Calculated properties

learned potential, on a structure that it relaxed and DFT didn't gives the (001) surface of Pd2Cu9Au2Zn3Sb2 in P4mm (slab: large) a MLIP adsorption energy of S (MLIP-relaxed structure, no DFT relaxation) of -0.02 eV.